DFT results

AgCuIn<sub>2</sub>Ni<sub>2</sub> in P3m1, (11-20) slab, 8.7 Å film by DFT-LDA -> surface energy σ 1.38 J m-2
B<sub>4</sub>N<sub>3</sub>P in Amm2, neutral boron-site vacancy (next to 2 N), 64-atom cell by r²SCAN -> theoretical largest energy gap near the Fermi level 1.315 eV, theoretical energy separation between the highest filled and lowest empty states 0.000 eV
Hg<sub>3</sub>Se<sub>4</sub>Sn in I-42m by rMS-RPBEl (remark: doubtful: the gap is so narrow that the bands may be inverted) -> electron band mass 0.24 m_e
BaGaGeH in P3m1, (11-20) slab, 10.8 Å film by HISS+SOC -> theoretical electronic band gap 1.03 eV
CuNiSr<sub>2</sub> in R3m, (11-20) slab, 8.3 Å film by HSE -> WF 2.63 eV
ClHgTl, (100)-oriented film, about 9 Å thick (on the ordered crystal's own axes), with F for the outermost Cl by GGA-PBEsol -> average nearest-neighbor distance ⟨d<sub>NN</sub>⟩ 2.743 angstrom, thickness d from the bottommost to the topmost atom 6.740 angstrom, nearest-neighbour distance from a substitution site to the rest of the slab 2.342 angstrom
CsHg<sub>2</sub>SeTe<sub>3</sub>Tl in P1 by r²SCAN -> electron band mass 0.39 m_e
O<sub>6</sub>OsRa<sub>2</sub>Y in Fm-3m by r2SCAN+D3(BJ) (remark: not the ground state) -> maximum local spin moment 1.605 μ_B
PtRhRu<sub>2</sub> in P4mm by r²SCAN -> lattice constant a 2.698 angstrom, unit cell dimension c 7.715 angstrom, ρ<sub>calc</sub> 14.79 g/cc, average nearest-neighbor distance ⟨d<sub>NN</sub>⟩ 2.660 angstrom, shortest interatomic contact 2.630 angstrom
MoN<sub>4</sub>Ta<sub>3</sub> in P2/m, (110) slab, 5.0 Å film by GGA-PBEsol -> density of states within about 0.2 eV of the Fermi energy 0.486 states/eV per atom
Ag2Cu3, (101) film, about 8 Å thick by SG4 -> WF 4.25 eV
Al<sub>2</sub>Cr in I4<sub>1</sub>/amd, (001) slab, 11.5 Å film by DFT-LDA -> density of states within about 0.2 eV of the Fermi energy 0.597 states/eV per atom, electron spin polarization in an energy window around E<sub>F</sub> 12.48 %, maximum local spin moment 3.453 μ_B
Mo<sub>3</sub>S<sub>5</sub>Te in Cm, 2D slab, 1 layer by rVV10 (remark: doubtful) -> ionization potential (IP) 5.38 eV
C<sub>3</sub>Ti<sub>2</sub>V<sub>2</sub> in C2/m, (010) slab, 7.5 Å film by r²SCAN -> WF 3.36 eV
AlGaO<sub>6</sub>Si<sub>2</sub> in P31m by GGA-PBEsol -> formation energy -2.53 eV atom⁻¹
Zr3PdCu2Al3 in P31m, neutral Zr-on-Cu antisite, 27-atom cell by r²SCAN -> average outward breathing displacement of the defect's nearest neighbours 0.080 angstrom, maximum host-atom displacement 0.205 angstrom
CuRh<sub>2</sub>Sn<sub>2</sub> in Pmma, neutral rhodium-site vacancy (10-fold site), 30-atom cell, from the pure elements by PET-OMAD-S (machine-learned potential) -> formation enthalpy 0.79 eV
Ti4IrCu in P4/mmm by SevenNet-l3i5 (machine-learned potential) -> G<sub>Hill</sub> 38.54 GPa, VRH Young's modulus 105.9 GPa, C11 201.5 GPa, C12 154.4 GPa, C13 125.5 GPa, C33 132.6 GPa
GeLaMg<sub>2</sub>Sn in I4mm, (100) slab, 11.0 Å film by HSE (remark: doubtful: it includes the strain energy of another functional's geometry) -> surface energy σ 1.05 J m-2
HfN<sub>5</sub>Ti<sub>2</sub>V<sub>2</sub> in I4/mmm, (110) slab, 8.5 Å film by r2SCAN+SOC (remark: doubtful: it includes the strain energy of another functional's geometry) -> surface energy σ 1.30 J m-2
Zr5Te4 in I4/m, (001) surface, 7.6 Å film by GGA-PBEsol -> WF 3.66 eV
TiMoS2Se2 in Pm, neutral S vacancy (site 2 of 4), 24-atom cell by rVV10 -> density of states within about 0.4 eV of the Fermi energy 0.424 states/eV per atom
Mg3La2Zn3 in R3m by SG4 -> density of states within about 0.2 eV of the Fermi energy 0.485 states/eV per atom
Ag<sub>3</sub>CuIn<sub>4</sub>Te<sub>8</sub> in R3m by PET-MAD-S 1.6 (machine-learned potential) -> bulk modulus B 38 GPa